Simulation summary

wurtzite GaN (P6$_{3}$mc), manganese atom occupying a gallium lattice site paired with a cadmium atom occupying a gallium lattice site, 0 charge state, S = 3/2, symmetry close to Cs by r2SCAN on HSE06 geometries → N↑ − N↓ summed over all Cd atoms 0.00 electrons, N↑ − N↓ summed over all Ga atoms 0.12 electrons, N↑ − N↓ summed over all Mn atoms 2.89 electrons, N↑ − N↓ summed over all N atoms -0.01 electrons